Calculated properties

| crystal | case | method | remark | trap energy ET − EV for the 0/-1 transition, with EV of 4H-SiC [eV] |
|---|---|---|---|---|
| interstitial O near the interface of SiO2 on the polar faces of 4H-SiC (model 3) | 5.6 Å into the 4H-SiC from interface 1, the Si face, (0001), of 4H-SiC against SiO2, bonded to 1 C + 2 Si at charge +2, bonded to 4 Si at charge -2 | r2SCAN | one site in one model; one charge is only metastable; a charge may be bound only by the small cell; the same calculation in HSE06 missed its lab check | 3.07 |